## Al2InPAs2 [Immm]
HSE results
remark: without LO-TO splitting
highest-frequency Γ mode without LO–TO splitting: 283 cm-1

## InSc2Mg [Fm-3m]
PET-OMAD-S (machine-learned potential) results
remark: without LO-TO splitting
highest-frequency Γ mode without LO–TO splitting: 250 cm-1